Hf4Ga2CN in P-3m1 (on the lattice of Ti4Ga2CN) was studied in HSE12s, where its computed band gap equals 0.00 eV. orthorhombic TaCo in Cmcm was studied in DFT-PBEsol, where its computed band gap equals 0.00 eV. Within DFT-r2SCAN, rhombohedral Pb₄HgSTe₄ in R3m is found to have a computed band gap of 0.35 eV. Within DFT-r2SCAN, rhombohedral La₂CoNiS₆ in R3̄ is found to have a mean atomic volume of 18.7 Å³ per atom. CuPt-ordered InAlP2 in R3m was studied in SCAN+rVV10, where its computed lowest direct band-gap energy E_dir equals 2.089 eV. Experimentally, Al0.5In0.5P (alloy, F-43m) has a smallest direct gap of 2.61 eV (film, 6e+17 carriers per cm³, p-type cladding layer in laser structure, photoreflectance). tetragonal Ta₂CoRu₅ in I4/mmm was studied in HISS, where its mean atomic volume equals 13.8 Å³ per atom. Within rev-vdW-DF2, MoPt2-type VPt2 in Immm is found to have a density of states within about 0.2 eV of the Fermi energy of 0.696 states/eV per atom and a ⟨v_F⟩ of 4.611 10⁵ m/s. Within SOGGA11, orthorhombic Ta₂NbW₃ in Cmmm is found to have a density of states within about 0.2 eV of the Fermi energy of 0.748 states/eV per atom.